DFT results

r2SCAN gives the (1 1 0) Zn2AuGaSe4 surface (I-42m) a surface formation energy of 0.30 J/m^2.
HSE06 predicts that 6H-SiC (P63mc) has an ε_∞ of 6.44, a lowest Γ-point optical vibrational wavenumber of 146 cm-1 and a maximum phonon frequency ω_max at Γ (with NAC) of 994 cm-1. In the lab, it shows an electronic permittivity of 6.7 (6H, 300 K).
G₀W₀@r2SCAN gives CuSi2 (Fm-3m) an excited-electron lifetime at 2 eV from one-shot GW of 11.5 fs, an electron λ_inel (2 eV, G₀W₀) of 15.1 nm, an electron λ_inel (5 eV, G₀W₀) of 3.7 nm, a G0W0 hole lifetime at 2 eV of 13.7 fs and an inelastic scattering length of holes at 2 eV in the G0W0 approximation of 13.2 nm.
r2SCAN predicts that Li3Nb3MoRu4Ge4 (Cm) (temperature: 300) has a lattice thermal conductivity along the c axis at room temperature (BTE, r2SCAN) of 17.43 W/m-K and a r2SCAN gain in phonon thermal conductivity at room temperature with all elements monoisotopic of 8.9 %.